Computed values

r2SCAN ΔSCF gives a Zn atom (neighbours O at 1.86 and 1.97 Å; H at 1.57 Å; nearest metal Ga at 2.99 Å; 1.57 Å from the defect) at an O vacancy holding one H (charge -1; as H on metal; the missing O was bonded to 1 In and 2 Zn; nearest metals In at 1.7 Å, Zn at 1.8 Å, Zn at 1.9 Å, Zn at 2.5 Å and Zn at 3.2 Å) in low-density amorphous InGaZnO4 (5.24 g/cm³) (remark: not checked against measurements; a learned potential made the glass; metals trap two of the electrons, and in HSE06 such forms are almost never as stable as charge +1; without the cell's charged background, about 0.2 eV higher per unit of positive charge) a core-electron binding energy shift ΔCEBE of Zn 2p from the Zn mean in the defect-free film of 0.57 eV.